Calculated properties

crystal & space group & method & resistivity at 300 K [μΩ cm] & expt. \\
\hline
fcc Ca & Fm-3m & DFT (r2SCAN) & 6 & resistivity 3.6 μΩ cm (273 K) \\